First-principles data

With r2SCAN, we obtain for In3Sc2N5 [C2/m] (uniaxial strain ε = +1% along [001]) a maximum distance from Sc to its first-shell neighbors of 2.319 Å and an average transverse strain of -0.200 %.
Calculations on TiMo2Al2 [P4/mbm] with r2SCAN+SOC yield an average volume per atom of 15.5 Å³/atom.
With LDA, we obtain for Rh6PdPt [Cmmm] (remark: doubtful: it includes the strain energy of another functional's geometry) a formation energy of 0.04 eV/atom.
Calculations on K3TaSeTe3 [R3m] with PBEsol yield a wavenumber of the lowest-lying optical phonon at the Brillouin zone centre (negative if imaginary) of 46.32 cm⁻¹.
Calculations on Mg2LaSbO6 [R3] with r2SCAN yield an average volume per atom of 12.1 Å³/atom.
Calculations on TiSi2O6 [C222] (P = 5 GPa) with rigid-ion Morse (force field) yield an average volume per atom of 14.9 Å³/atom.
Calculations on C6H4ClN3 [P-1] with HISS yield a computed band gap Eg of 3.97 eV.
With LDA, we obtain for MgZnPt3Si [R3m] (remark: doubtful) a DOS within ~0.2 eV of EF of 0.188 states/eV per atom.